compound & symmetry & method & calculated band gap [eV] \\
\hline
ScNbNiC3 & P4/nmm & r2SCAN meta-GGA & 0.00 \\